At the MACE-MPA-0 (machine-learned potential) level, tetragonal LaAg2CdIn in #123 (remark: doubtful: it relaxed to a cell whose proportions differ from the given one's by over 8%) shows an average volume per atom of 25.2 A^3/atom.
At the DFT-r2SCAN level, Rh7Pd in Fm-3m shows a density of states within about 0.4 eV of the Fermi energy of 1.489 states/eV per atom.
According to rev-vdW-DF2, Ga4Ge4Te3S in Pm (remark: doubtful: the gap is so narrow that the bands may be inverted) has an electron band mass of 0.11 m₀.
At the DFT-PBEsol level, a neutral V_Ti center (site 3 of 3) in hexagonal Ti6RuAlC4 in #187 (48-atom cell) shows a density of states within about 0.4 eV of the Fermi energy of 0.423 states/eV per atom.
At the DFT-HSE06 level, tetragonal SmMnSi in #129 shows a calculated bandgap energy of 0.00 eV.
According to DFT-r2SCAN, trigonal Hf2VCN2 in #156 has a density of states within about 0.4 eV of the Fermi energy of 0.385 states/eV per atom.
At the DFT-HSE06 level, the orthorhombic Al5NP3As (010) surface in #44 (5.7 Å film) shows a calculated smallest direct gap of 0.738 eV.
At the DFT (LDA) level, cubic CsKSiH6 in #216 (remark: doubtful: it includes the strain energy of another functional's geometry) shows a ΔEf of -0.30 eV/atom.
At the MACE-MPA-0 (machine-learned potential) level, the tetragonal IrNiSn4 (101) surface in #123 (7.2 Å film) shows a γ_surf of 0.64 J/m².
At the DFT-HSE06 level, a neutral La_Sr center in monoclinic Sr2Ca3LaTe6 in #12 (36-atom cell, from the pure elements) (remark: doubtful: it includes the strain energy of another functional's geometry) shows a formation enthalpy of 0.51 eV.
According to PET-OMat-S (machine-learned potential), monoclinic nickel tungstate in #14 has an arithmetic mean of the Voigt and Reuss shear moduli of 85.52 GPa, an isotropic Young's modulus in the Voigt–Reuss–Hill (VRH) scheme of 218.1 GPa, a Poisson's ratio (Hill) of 0.275, a longitudinal sound speed in the polycrystalline material of 6.091 km/s, a transverse wave speed cT in a polycrystalline solid of 3.393 km/s and an elastic Debye temperature θD of 499.5 K.
At the DFT-r2SCAN level, the wolframite-type iron(II) molybdate (001) surface (7.3 Å film) shows an average nearest-neighbor distance ⟨dNN⟩ of 1.820 angstrom, a vertical distance between the film's topmost and bottommost nuclei of 7.529 angstrom and a shortest interatomic distance of 1.692 angstrom.